Formula & Case & Functional & B(central)–O(leaving) Wiberg index & Central B atomic charge (IAO) [e] & IAO partial charge of the leaving oxygen atom [e] \\
\hline
the second transition state in the aqueous cleavage of the B-O bond of B(OH)F-OSi(OH)3 (a cluster model of borosilicate glass) by HF2⁻ with NH4⁺ & 3 further explicit waters, etchant at 1 mol/L, its parts already together, associative path; at this point: H transfer & ωB97M-V/SMD//B3LYP-D4 & 0.63 & 1.01 & -0.84 \\